Within AM05, BiVCl6 in R-3 (remark: doubtful: it includes the strain energy of another functional's geometry) is found to have a ΔE_f of -0.99 eV per atom. Within PBEsol, Zr3Pd4Sb4 in I-42m is found to have a ΔE_f of -0.77 eV per atom. SnTiPtSe6 in P-31c was studied in rSCAN (remark: doubtful: it includes the strain energy of another functional's geometry), where its ΔE_f equals -0.66 eV per atom. Within LDA, Sr2SnSb2 in Cmc21 (remark: doubtful: it includes the strain energy of another functional's geometry) is found to have a ΔE_f of -0.78 eV per atom. Ge6TiTe8 in R-3 was studied in r²SCAN+rVV10, where its ΔE_f equals -0.12 eV per atom. Within SevenNet-0 (machine-learned potential), Fe6Al2GaB6 in C2/m is found to have a ΔE_f of -0.41 eV per atom. ordered LaHg3Si0.5Ge0.5 in Amm2 was studied in PET-OMat-S (machine-learned potential), where its ΔE_f equals -0.26 eV per atom. K2CAs2 in C2/m was studied in optB86b-vdW, where its ΔE_f equals 0.00 eV per atom.